Simulation summary

With r2SCAN meta-GGA, we obtain for the (010) surface of Mg2Ag3In (Cmmm) (20.8 Å film) a mean distance to the nearest neighbour of 2.850 Å, a distance between the film's outermost nuclei of 19.24 Å and a shortest distance between two atoms of 2.799 Å.
Calculations on a (100)-oriented surface of USbS (P4/nmm, no. 129) (6.0 Å film) with DFT (PBEsol) yield a mean distance to the nearest neighbour of 2.756 Å, a distance between the film's outermost nuclei of 4.473 Å and a shortest distance between two atoms of 2.605 Å.
Calculations on a (010)-oriented surface of Pd<sub>5</sub>NiGeSi<sub>2</sub> (Amm2, no. 38) (22.5 Å film) with r2SCAN meta-GGA yield a mean distance to the nearest neighbour of 2.387 Å, a distance between the film's outermost nuclei of 20.89 Å and a shortest distance between two atoms of 2.292 Å.
With HSE06 hybrid DFT, we obtain for a (110)-oriented surface of Mg<sub>2</sub>ZnN<sub>2</sub> (I4/mmm, no. 139) (6.6 Å film) a mean distance to the nearest neighbour of 1.955 Å, a distance between the film's outermost nuclei of 4.908 Å and a shortest distance between two atoms of 1.833 Å.
With r2SCAN meta-GGA, we obtain for a (11-20)-oriented surface of Ta<sub>2</sub>NbWC<sub>2</sub> (P3m1, no. 156) (9.3 Å film) a mean distance to the nearest neighbour of 2.122 Å, a distance between the film's outermost nuclei of 7.731 Å and a shortest distance between two atoms of 2.039 Å.
Calculations on the (010) surface of Li2ZrO3 (Cmmm) (9.5 Å film) with HSE06 hybrid DFT yield a mean distance to the nearest neighbour of 2.011 Å, a distance between the film's outermost nuclei of 7.462 Å and a shortest distance between two atoms of 1.901 Å.
Calculations on a (110)-oriented surface of TiMo<sub>2</sub>Al (F-43m, no. 216) (6.6 Å film) with r2SCAN meta-GGA yield a mean distance to the nearest neighbour of 2.655 Å, a distance between the film's outermost nuclei of 4.627 Å and a shortest distance between two atoms of 2.545 Å.
Calculations on a (100)-oriented surface of Zr<sub>3</sub>Ga<sub>7</sub> (C2/m, no. 12) (15.0 Å film) with r2SCAN meta-GGA yield a mean distance to the nearest neighbour of 2.758 Å, a distance between the film's outermost nuclei of 13.79 Å and a shortest distance between two atoms of 2.697 Å.
Calculations on a (010)-oriented surface of ordered CaGa<sub>1.5</sub>Al<sub>0.5</sub> (Cm, no. 8) (9.0 Å film) with r2SCAN meta-GGA yield a mean distance to the nearest neighbour of 2.803 Å, a distance between the film's outermost nuclei of 7.136 Å and a shortest distance between two atoms of 2.616 Å.
Calculations on the (010) surface of K2Cd3SnP4 (Cm) (4.3 Å film) with r2SCAN meta-GGA yield a mean distance to the nearest neighbour of 2.595 Å, a distance between the film's outermost nuclei of 5.300 Å and a shortest distance between two atoms of 2.398 Å.
With DFT (PBEsol), we obtain for a thin (010)-oriented layer of ordered Mg<sub>0.5</sub>Cd<sub>0.5</sub>S (about 13 Å thick, with Hg for the outermost Mg) a mean distance to the nearest neighbour of 2.628 Å, a height between the outermost atoms of 10.85 Å and a distance from a replaced site to the nearest atom of the rest of the film of 2.648 Å.
With DFT (PBEsol), we obtain for a (10-10)-oriented surface of Au<sub>3</sub>Ag<sub>3</sub>Ga (P6<sub>3</sub>/m, no. 176) (13.1 Å film) a mean distance to the nearest neighbour of 2.670 Å, a distance between the film's outermost nuclei of 11.97 Å and a shortest distance between two atoms of 2.454 Å.
With r2SCAN meta-GGA, we obtain for a (11-20)-oriented surface of ruthenium trioxide (P6<sub>3</sub>22, no. 182) (9.4 Å film) a mean distance to the nearest neighbour of 1.807 Å, a distance between the film's outermost nuclei of 9.785 Å and a shortest distance between two atoms of 1.667 Å.
With r2SCAN+D3(BJ), we obtain for an isolated sheet of In<sub>3</sub>Ga<sub>5</sub>Se<sub>4</sub>S<sub>4</sub> (Pm, no. 6) (2 layers) a mean distance to the nearest neighbour of 2.416 Å, a height between the outermost atoms of 13.47 Å and a mean spacing of the layers of 8.141 Å.
Calculations on a (001)-oriented surface of SrMgGe (Pnma, no. 62) (4.2 Å film) with HSE06 hybrid DFT yield a mean distance to the nearest neighbour of 2.822 Å, a distance between the film's outermost nuclei of 3.081 Å and a shortest distance between two atoms of 2.693 Å.
With r2SCAN meta-GGA, we obtain for the (100) surface of Hf2IrCo2 (P4/mbm) (9.9 Å film) a mean distance to the nearest neighbour of 2.442 Å, a distance between the film's outermost nuclei of 8.719 Å and a shortest distance between two atoms of 2.223 Å.
Calculations on a (110)-oriented surface of La<sub>6</sub>CN<sub>2</sub> (P-1, no. 2) (12.4 Å film) with DFT (PBEsol) yield a mean distance to the nearest neighbour of 2.442 Å, a distance between the film's outermost nuclei of 10.45 Å and a shortest distance between two atoms of 2.325 Å.
With DFT (PBEsol), we obtain for a (110)-oriented surface of Cu<sub>2</sub>HgGeS<sub>2</sub>Te<sub>2</sub> (Fmm2, no. 42) (14.5 Å film) a mean distance to the nearest neighbour of 2.363 Å, a distance between the film's outermost nuclei of 14.20 Å and a shortest distance between two atoms of 2.168 Å.
Calculations on a (10-10)-oriented surface of barium iridate (P6<sub>3</sub>mc, no. 186) (19.8 Å film) with r2SCAN meta-GGA yield a mean distance to the nearest neighbour of 2.177 Å, a distance between the film's outermost nuclei of 18.12 Å and a shortest distance between two atoms of 2.000 Å.
With DFT (PBEsol), we obtain for a (10-11)-oriented surface of TaNb<sub>6</sub>Co<sub>6</sub> (R-3m, no. 166) (4.2 Å film) a mean distance to the nearest neighbour of 2.449 Å, a distance between the film's outermost nuclei of 3.381 Å and a shortest distance between two atoms of 2.363 Å.
With HSE06 hybrid DFT, we obtain for a (100)-oriented surface of Ga<sub>2</sub>AlNP<sub>2</sub> (I-4m2, no. 119) (7.3 Å film) a mean distance to the nearest neighbour of 2.128 Å, a distance between the film's outermost nuclei of 6.049 Å and a shortest distance between two atoms of 1.915 Å.
Calculations on a (110)-oriented surface of Rh<sub>5</sub>Pt<sub>3</sub> (P4/mmm, no. 123) (3.8 Å film) with r2SCAN meta-GGA yield a mean distance to the nearest neighbour of 2.596 Å, a distance between the film's outermost nuclei of 1.861 Å and a shortest distance between two atoms of 2.556 Å.
With DFT (PBEsol), we obtain for a thin (001)-oriented layer of Sr<sub>2</sub>Sn (about 10 Å thick, with Eu for the outermost Sr) a mean distance to the nearest neighbour of 3.287 Å, a height between the outermost atoms of 8.062 Å and a distance from a replaced site to the nearest atom of the rest of the film of 3.236 Å.
Calculations on a (010)-oriented surface of CuHgInTe<sub>3</sub> (Cm, no. 8) (6.7 Å film) with r2SCAN meta-GGA yield a mean distance to the nearest neighbour of 2.632 Å, a distance between the film's outermost nuclei of 5.059 Å and a shortest distance between two atoms of 2.515 Å.
Calculations on the (100) surface of LaPdSb2 (P4/nmm) (4.5 Å film) with DFT (PBEsol) yield a mean distance to the nearest neighbour of 2.765 Å, a distance between the film's outermost nuclei of 3.353 Å and a shortest distance between two atoms of 2.643 Å.
Calculations on the (100) surface of BaPtGa3 (I4mm) (8.9 Å film) with r2SCAN meta-GGA yield a mean distance to the nearest neighbour of 2.708 Å, a distance between the film's outermost nuclei of 7.057 Å and a shortest distance between two atoms of 2.516 Å.
With r2SCAN meta-GGA, we obtain for a (0001)-oriented surface of PtNi<sub>2</sub>Cu<sub>3</sub> (R-3m, no. 166) (12.5 Å film) a mean distance to the nearest neighbour of 2.530 Å, a distance between the film's outermost nuclei of 10.44 Å and a shortest distance between two atoms of 2.524 Å.
With r2SCAN meta-GGA, we obtain for a (11-20)-oriented surface of CaCu<sub>2</sub>Si (R-3m, no. 166) (8.1 Å film) a mean distance to the nearest neighbour of 2.486 Å, a distance between the film's outermost nuclei of 6.266 Å and a shortest distance between two atoms of 2.346 Å.
Calculations on a (010)-oriented surface of IrRh<sub>2</sub>In<sub>3</sub> (Cmmm, no. 65) (13.1 Å film) with r2SCAN meta-GGA yield a mean distance to the nearest neighbour of 2.741 Å, a distance between the film's outermost nuclei of 11.50 Å and a shortest distance between two atoms of 2.682 Å.
With DFT (PBEsol), we obtain for a (100) film of Y4Al2O (about 11 Å thick (on the ordered crystal's own axes), with In for the outermost Y) a mean distance to the nearest neighbour of 2.559 Å, a height between the outermost atoms of 10.08 Å and a distance from a replaced site to the nearest atom of the rest of the film of 2.355 Å.
Calculations on a (100)-oriented surface of SrRuRhP<sub>2</sub> (I-4m2, no. 119) (7.9 Å film) with r2SCAN meta-GGA yield a mean distance to the nearest neighbour of 2.441 Å, a distance between the film's outermost nuclei of 7.464 Å and a shortest distance between two atoms of 2.239 Å.
With HSE06+D3, we obtain for an isolated sheet of ordered HfS<sub>1.5</sub>Te<sub>0.5</sub> (C2/m, no. 12) (4 layers) a mean distance to the nearest neighbour of 2.583 Å, a height between the outermost atoms of 22.41 Å and a mean spacing of the layers of 6.266 Å.